Computed values

| compound | space group | theory | remark | result |
|---|---|---|---|---|
| Na4Mg3H10 | I4/mmm | r²SCAN | has imaginary modes | minimum phonon frequency (negative if imaginary) -414 1/cm; largest phonon frequency in the Brillouin zone 1641 1/cm; maximum longitudinal phonon frequency at the Gamma point 1559 1/cm |
| Ba2Sr2Bi2S | I4/mmm | r²SCAN+rVV10 | has imaginary modes | minimum phonon frequency (negative if imaginary) -30 1/cm; largest phonon frequency in the Brillouin zone 338 1/cm; maximum longitudinal phonon frequency at the Gamma point 338 1/cm |
| potassium difluorophosphate | Pnma, No. 62 | r²SCAN | has imaginary modes | minimum phonon frequency (negative if imaginary) -19 1/cm; largest phonon frequency in the Brillouin zone 1369 1/cm; maximum longitudinal phonon frequency at the Gamma point 1369 1/cm |
| Hf$_6$Ru$_7$Ga$_{16}$ intermetallic | Fm$\bar{3}$m, No. 225 | r²SCAN | has imaginary modes | minimum phonon frequency (negative if imaginary) -47 1/cm; largest phonon frequency in the Brillouin zone 276 1/cm |
| rubidium tin bromide RbSn$_2$Br$_5$ | I4/mcm, No. 140 | r²SCAN+rVV10 | has imaginary modes | minimum phonon frequency (negative if imaginary) -18 1/cm; largest phonon frequency in the Brillouin zone 188 1/cm; maximum longitudinal phonon frequency at the Gamma point 188 1/cm |
| titanium tin selenide TiSnSe$_4$ | P2/m, No. 10 | r²SCAN+rVV10 | has imaginary modes | minimum phonon frequency (negative if imaginary) -61 1/cm; largest phonon frequency in the Brillouin zone 285 1/cm |
| lanthanum hafnium oxide La$_6$HfO$_{12}$ | R$\bar{3}$, No. 148 | r²SCAN | has imaginary modes | minimum phonon frequency (negative if imaginary) -66 1/cm |
| Sr$_2$GeSe$_3$ | C2/c, No. 15 | r²SCAN+rVV10 | has imaginary modes | minimum phonon frequency (negative if imaginary) -65 1/cm; largest phonon frequency in the Brillouin zone 221 1/cm; maximum longitudinal phonon frequency at the Gamma point 221 1/cm |
| Cr2 Gd1 K2 O8 Rb1 | C2, No. 5 | r²SCAN+U | has imaginary modes | minimum phonon frequency (negative if imaginary) -18 1/cm; largest phonon frequency in the Brillouin zone 984 1/cm; maximum longitudinal phonon frequency at the Gamma point 977 1/cm |
| yttrium orthoaluminate | Imma, No. 74 | r²SCAN | has imaginary modes | minimum phonon frequency (negative if imaginary) -127 1/cm; largest phonon frequency in the Brillouin zone 803 1/cm; maximum longitudinal phonon frequency at the Gamma point 803 1/cm |
| praseodymium zinc phosphide PrZn$_3$P$_3$ | P6$_3$/mmc, No. 194 | r²SCAN | has imaginary modes | minimum phonon frequency (negative if imaginary) -23 1/cm |
| strontium stannate | P4/mbm, No. 127 | r²SCAN | has imaginary modes | minimum phonon frequency (negative if imaginary) -106 1/cm; largest phonon frequency in the Brillouin zone 776 1/cm |